(110) NbVMn₄ surface (F4̄3m), ISPIN = 1
functional: DFT (PBEsol)
γ_surf: 3.33 J/m2

BaB3C2N (C2), (001) surface
functional: r2SCAN meta-GGA
γ_surf: 0.90 J/m2

(112̄) V₂PdAu₂ surface (C2/m)
functional: r2SCAN meta-GGA
γ_surf: 1.46 J/m2

(201) Co₃Ga₄ surface (P4/mmm)
functional: r2SCAN meta-GGA
γ_surf: 1.52 J/m2

spinel MgSc2Se4 (Fd-3m), (311) surface
functional: r²SCAN+rVV10
γ_surf: 0.80 J/m2

RbPO3 (C2/c), (22-1) surface
functional: r2SCAN meta-GGA
γ_surf: 0.14 J/m2

CuZnSiPSe2 (I-42d), (001) surface
functional: r²SCAN+rVV10
γ_surf: 0.53 J/m2

(001) CsFeMoO₅ surface (P2₁2₁2₁)
functional: r2SCAN meta-GGA
γ_surf: 0.46 J/m2